DFT results

formula & symmetry & case & theory & remark & result \\
\hline
TiNb$_{2}$N$_{3}$ & P4/mmm, tetragonal & shear strain of +1.12% between the [110] and [001] directions & PBEsol & doubtful: the cell may not be fully relaxed & shortest Ti–neighbor distance in the first coordination shell 2.126 Å \\
Ti$_{3}$SiSe$_{8}$ & C2/m, monoclinic & - & PBEsol & - & shortest Ti–neighbor distance in the first coordination shell 2.470 Å; maximum first-shell bond length around titanium 2.574 Å \\
titanium orthosilicate & C2/m, monoclinic & - & r2SCAN & - & shortest Ti–neighbor distance in the first coordination shell 1.880 Å; maximum first-shell bond length around titanium 1.958 Å \\
HfTiSi$_{2}$ & P2$_{1}$/m, monoclinic & - & PBE & - & shortest Ti–neighbor distance in the first coordination shell 2.604 Å; maximum first-shell bond length around titanium 2.842 Å \\
TiNbN$_{2}$ & C2/m, monoclinic & - & LDA & - & shortest Ti–neighbor distance in the first coordination shell 2.078 Å; maximum first-shell bond length around titanium 2.137 Å \\